B3LYP-D4/C-PCM gives the first transition state in the aqueous cleavage of the Si-N bond of Si(OH)3-NHSiH3 (a cluster model of silicon nitride) by acid hydrolysis with H3O⁺ (3 further explicit waters, etchant at 1 mol/L, associative path; at this point: Si-O forms) a Si-N distance (bond to the leaving group) of 1.875 Å, a magnitude of the imaginary frequency of 125 cm-1, a Si-O distance (forming bond) of 2.349 Å and an angle between the forming bond and the bond to the leaving group of 175 degrees.

PBE0-D3(BJ) gives the gas-phase reaction BH2I → BHI + H (remark: not checked against measurements) a bond dissociation enthalpy at 298 K of 416.4 kJ/mol and a reaction entropy at 298 K and 1 bar of 120 J/(mol K).

HSE06 on r2SCAN geometries gives Bi-doped SiGe (F-43m, 3.7×10²⁰ cm⁻³, 1.56% of Si sites substituted) (ordered alloy, periodic array of neutral dopants, at the undoped r2SCAN lattice, no spin-orbit coupling) (remark: this method missed its lab check) a computed change in the band gap on doping (between the host-like band edges) of -0.040 eV.

r2SCAN on r2SCAN+rVV10 geometries predicts that a surface N atom (bonded to 2 Si, and to Hf of the adsorbate; 1.5 Å below the adsorbate-free surface's top heavy atom) beside the adsorbed product of the step N-H* + N-Hf(NH2)3* → (N)2Hf(NH2)2* + NH3 (earlier: HfCl4 binds at N-H and loses Cl as HCl, then NH3 replaces the grafted group's Cl with NH2, releasing HCl (three times)) on β-Si3N4(0001) with 6.0 NH2 and 6.0 NH per nm² (coverage 0.67 per nm²) (remark: the product may have lower forms) has a Bader charge of N (ground state) of -2.16 e and a Bader charge of N (with the core hole, counting its charge) of -1.64 e.

PBEsol predicts that randomly distributed B interstitials in Rh in Fm-3m, No. 225 (2.9 per 100 lattice sites) has a typical distance from B to the nearest B of 4.60 Å, a typical distance from B to the nearest Rh of 2.02 Å and a typical distance from Rh to the nearest Rh of 2.62 Å.

CCSD(T)//ωB97X-D3(BJ) predicts that the gas-phase dissociative electron attachment e⁻ + CH3CF2 → CH3CF + F⁻ (parent molecule: 1,1-difluoroethyl radical) (remark: not checked against measurements) has a thermochemical threshold energy at 0 K of 1.25 eV.

r2SCAN+rVV10 gives monoclinic (P21/c) HfO2 with Ce on 6.25% of the cation sites, with the dopants filling adjacent cation planes in turn, normal to the polar phase's c axis (stress-free, Hf30Ce2O64 cell) (remark: not checked against measurements) an energy relative to the polar Pca21 phase of -26.7 meV per formula unit.

PBEsol gives B interstitial migration in cubic diamond (C) (path: the lowest for long-range travel, charge +1) a migration barrier of 0.67 eV.

PBEsol + spin-orbit coupling + Landauer transport predicts that the Σ37 (750)[001] symmetric tilt grain boundary in bcc Ta (remark: the same calculation in r2SCAN missed its lab check) has a specific resistance of 0.524 fΩ m², a mean electron reflection probability of 48.0 % and a Landauer conductance per area of 0.9165 ×10¹⁵ S/m².

RPBE//rev-vdW-DF2 predicts that the reaction Mo(PhEt)2* → Mo(cyclo[C(CHCH3)CHCHCHCHCH])(PhEt)* + H* on Mo(110) precovered with 1.1 PhEt per nm² (1.75 nm² cell, PhEt: ethylbenzene) (remark: any barrier to entering the layer is left out) has an energy of the transition state relative to the gas-phase reactant of 1.41 eV.

r2SCAN+rVV10 predicts that one Cs atom on free-standing monolayer 1T-PtSe2 with one Se vacancy in the upper face (remark: this method missed its lab check) has a binding energy (at its deepest site, against the free atom, positive if bound) of 3.28 eV, an energy relative to the free atom (at the transition state for passing through) of 2.39 eV, an energy relative to bulk Cs (at its deepest site) of -2.50 eV, an energy relative to bulk Cs (at the transition state for passing through) of 3.17 eV, an energy relative to an adatom on the pristine sheet (at its deepest site) of -1.06 eV and an energy relative to an adatom on the pristine sheet (at the transition state for passing through) of 4.61 eV.

HSE06 on r2SCAN geometries predicts that a Ga atom (bonded to 4 O at 1.82 to 1.89 Å) in non-crystalline In–Ga–Zn oxide with [In]:[Ga]:[Zn] = 2:2:1 (defect-free, quenched sample 5) (remark: such values missed their lab check; a learned potential made the glass) has a quadrupole coupling C_Q of ⁷¹Ga of 15.8 MHz.